DFT results

1. bare copper(111), reaction [C2F3O2]* + HfCp(NMe2)3 → NMe2* + [C2F3O2]Hf(C5H5)(NMe2)2* (HfCp(NMe2)3 = (cyclopentadienyl)tris(dimethylamido)hafnium) at a full inhibitor layer of CF3COOH (bound by CF3COOH → C2O2F3* + ½ H2; 6.1 per nm²), 1.48 nm² cell: rev-vdW-DF2//r2SCAN+rVV10 (remark: not checked against measurements; a surface atom is drawn up, over an unknown barrier) ΔE<sub>rxn</sub> (separated reactants → adsorbed products) 0.49 eV